Simulation summary

formula  space group  system  method  remark  result
4H-SiC  -  Al at the Si position paired with Al at the Si position, hh configuration (hexagonal Si site + hexagonal Si site), total magnetic moment 1 μB for q = -1 and 0 μB for q = -2  HISS  the pair isn't bound at some charges; from an extrapolated curve; such barriers missed their lab check, and real ones can be far lower  classical hole capture barrier at charge -2 from the configuration coordinate diagram 0.35 eV
orthorhombic HfO2  Pca2_1  In at the Hf position, total spin moment of 2 μB in the +1 charge state and 1 μB in the 0 charge state  DD-r2SCAN  the same atoms are lower as another defect; from an extrapolated curve; such barriers missed their lab check, and real ones can be far lower  classical hole capture barrier at charge 0 from the configuration coordinate diagram 0.02 eV; activation barrier for capture of a hole at charge 0, Marcus model 0.03 eV